First-principles data

| formula | symmetry | case | theory | vacuum work function [eV] |
|---|---|---|---|---|
| MnCu4In | P63mc | (10-10) surface, 4.2 Å film | DFT (PBEsol) | 4.32 |
| Au2CaSi2(100) surface | I4/mmm | 10.8 Å thick | DFT (PBEsol) | 4.35 |
| Ba6PtNi | P-31c | (10-10) surface, 13.2 Å film | BEEF-vdW | 2.51 |
| As2PtRb4(11-20) surface | R-3m | 8.7 Å thick | DFT (PBEsol) | 2.42 |